DFT results

We ran r²SCAN+rVV10 with HSE06 band edges on a MgBr2 (0001) (P-3m1)/SmSI (0001) (R-3m) stack (remark: 4f levels left out) and found that its valence-band edge of MgBr2 above that of SmSI is -1.36 eV and its conduction-band edge of MgBr2 above that of SmSI is 0.922 eV.
When a GaAs (110) (F-43m)/Bi2OS2 (001) (P4/nmm) stack, lattice match 2 is calculated with r²SCAN+rVV10 with HSE06 band edges, the valence-band edge of GaAs above that of Bi2OS2 is 0.527 eV and the conduction-band edge of GaAs above that of Bi2OS2 is 0.893 eV.
We ran r²SCAN+rVV10 with HSE06 band edges on a MgO (100) (Fm-3m)/Ga2Te5 (121) (I4/m) stack and found that its valence-band edge of MgO above that of Ga2Te5 is -2.05 eV and its conduction-band edge of MgO above that of Ga2Te5 is 3.15 eV.
We ran r²SCAN+rVV10 with HSE06 band edges on a CaS (100) (Fm-3m)/SrZrO3 (010) (Pnma) stack and found that its valence-band edge of CaS above that of SrZrO3 is 1.82 eV and its conduction-band edge of CaS above that of SrZrO3 is -0.0889 eV.